Crystal	Space group	Case	Method	Remark	Result
LiInO	P4/mmm	neutral lithium vacancy, supercell size: 24 atoms	GGA-PBEsol	-	mean outward shift of the defect site's first shell of neighbours 0.151 Å; largest shift of a host atom 0.151 Å
Ti2Si3C5	P3m1	neutral silicon vacancy (site 1 of 3), 30-atom supercell, referenced to the pure elements	r²SCAN	-	formation energy 7.24 eV
ordered Mg0.5Hg0.5Se	Cm	neutral magnesium vacancy, +2% biaxial strain in the (10-10) plane (cubic {211}), 36-atom supercell, referenced to the pure elements	GGA-PBEsol	-	formation energy 4.55 eV
Hf2Sn2S3Te3Se2	Pm	-	SevenNet-0 (machine-learned potential)	doubtful: it includes the strain energy of another functional's geometry	formation energy -0.73 eV/atom